DFT results

At the PET-OMat-S (machine-learned potential) level, PtNi3GeSi [P3m1, trigonal] shows a B0 of 193 GPa.
At the DFT (LDA) level, Au3Ga [Pm-3m, cubic] shows a B0 of 163 GPa.
At the MACE-MPA-0 (machine-learned potential) level, NbWAl6 [Cmmm, orthorhombic] shows a B0 of 159 GPa.
At the PET-OMat-S (machine-learned potential) level, PtCo3GeSi3 [Pm, monoclinic] shows a B0 of 175 GPa.
At the DFT (LDA) level, In2GaP2As [I-4m2, tetragonal] shows a B0 of 72 GPa.
At the SevenNet-l3i5 (machine-learned potential) level, Ca2In2O5 [I4/mmm] shows a B0 of 79 GPa.
According to PET-OMat-S (machine-learned potential), W6PtAl [P-4m2, tetragonal] has a B0 of 260 GPa.
At the SevenNet-0 (machine-learned potential) level, CuO [P63mc, hexagonal] shows a B0 of 125 GPa.
At the PET-OMat-S (machine-learned potential) level, GaAl2As2Sb [P3m1, trigonal] (on the lattice of GaAl2P2Sb) shows a B0 of 80 GPa.
At the MACE-MPA-0 (machine-learned potential) level, GeS2O6 [P21/c] shows a B0 of 45 GPa.
At the WC level, ordered Ga0.5Al0.5Sb [P3m1, trigonal] shows a B0 of 53 GPa.
According to DFT (r2SCAN), B2NAs [P-4m2, tetragonal] has a B0 of 206 GPa.